| compound | symmetry | method | intensity reflection coefficient at 450 nm [%] | intensity reflection coefficient at 550 nm [%] | intensity reflection coefficient at 633 nm [%] | intensity reflection coefficient at 650 nm [%] |
|---|---|---|---|---|---|---|
| tetragonal CrFe$_{2}$Pt | No. 139 | r²SCAN | 57 | 57 | 58 | 58 |
| monoclinic Ti$_{8}$C$_{2}$N | No. 12 | r²SCAN | 45 | 50 | 50 | 50 |